GW (G₀W₀@PBE) gives Ga5AlP6 (P3m1) a calculated smallest direct gap of 2.512 eV.

WC predicts that CdHgSeTe (P3m1) has a formation energy per atom of -0.32 eV atom⁻¹.

LDA predicts that MgHF (F-43m) (remark: without LO-TO splitting) has an ω_max(Γ) of 1045 cm-1.

PET-OMat-S (machine-learned potential) gives Al3P2As (Cm) a formation energy per atom of -0.57 eV atom⁻¹.

PET-OMat-S (machine-learned potential) predicts that ScCdSi (P-6m2) has an average volume per atom of 19.4 Å^3/atom.

r2SCAN predicts that Al5InAs6 (P31m) has an average electron effective mass of 0.49 m_e.

HSE06@PBE gives GeSi5 (P3m1) (uniaxial strain ∥ [0001]: +2%, transverse dimensions constant) a calculated smallest direct gap of 1.894 eV.

WC predicts that hcp Cu (P63/mmc) (-1.2% biaxial strain in the (11-20) plane) has a near-Fermi-level density of states (DOS, window half-width ≈ 0.2 eV) of 0.321 states/eV per atom, a mean Fermi velocity ⟨vF⟩ of 9.673 10⁵ m/s, an elastic strain energy of 2.723 meV/atom and a mean in-plane stress σ∥ (positive = tensile) of -3.015 GPa.